| Compound | Space group | Theory | Result |
|---|---|---|---|
| KLiI2 | Cmcm, No. 63 | r2SCAN+rVV10 | distance to the next valence band 0.13 eV |
| Y3MgPt12 | P4/mmm, No. 123 | r2SCAN meta-GGA | mean Bader charge (Y) 1.80 e; mean Bader charge (Mg) 1.66 e; mean Bader charge (Pt) -0.59 e |
| TiTaMo6 | Amm2, No. 38 | r2SCAN meta-GGA | nearest neighbours (Mo–Mo) 2.73 Å; nearest neighbours (Ta–Mo) 2.73 Å; nearest neighbours (Ti–Mo) 2.74 Å |
| TiMn3Pt12 | P4/mmm, No. 123 | r2SCAN meta-GGA | nearest neighbours (Mn–Pt) 2.75 Å; nearest neighbours (Pt–Pt) 2.75 Å; nearest neighbours (Ti–Pt) 2.75 Å |
| C13H16F3NO | P-1, No. 2 | r2SCAN+rVV10 | mean Bader charge (C) 0.29 e; mean Bader charge (H) 0.06 e; mean Bader charge (O) -1.27 e; mean Bader charge (N) -1.34 e; mean Bader charge (F) -0.68 e |
| Li2Ag2MgCl6 | C2/m, No. 12 | r2SCAN meta-GGA | mean electron effective mass 0.44 m_e |
| Cs2PbGeO4 | Pmmn | r2SCAN meta-GGA | electrons per atom (filled shells, Cs 5p) 5.9; band centre from the valence band top (filled shells, Cs 5p) -7.19 eV; electrons per atom (filled shells, Pb 6s) 1.7; band centre from the valence band top (filled shells, Pb 6s) -5.86 eV; electrons per atom (filled shells, Pb 6p) 1.1; band centre from the valence band top (filled shells, Pb 6p) -3.03 eV |
| Ag2Au4Zn | Cmmm, No. 65 | HSE06 hybrid DFT | calculated band gap 0.00 eV |